Q: What does r2SCAN+DMFT at 600 K with a fixed double counting, paramagnetic give for WFe<sub>2</sub> (space group P6<sub>3</sub>/mmc)?
A: The paramagnet's gap by DMFT is 0.0 eV, the largest instantaneous local moment along one axis by DMFT is 1.92 μB and the paramagnet's largest lasting local moment along one axis by DMFT is 0.66 μB.

Q: What does the RPA on formation and cohesion (on r2SCAN's orbitals) give for orthorhombic PdSn (remark: from white Sn)?
A: The formation energy by the RPA is -0.61 eV per atom.

Task: estimate the DFT (r2SCAN) result for Ba<sub>2</sub>TeCl<sub>2</sub> (space group Pnma).
Answer: formation energy -2.49 eV/atom

Task: estimate the r2SCAN+DMFT at 600 K with a fixed double counting result for ThCr2Si2-type ScCo<sub>2</sub>Si<sub>2</sub>.
Answer: magnetic ions' share of the states at the poorer edge of the gap by DMFT, taken as 0 if there is no gap or a wide band sets it 0.00 %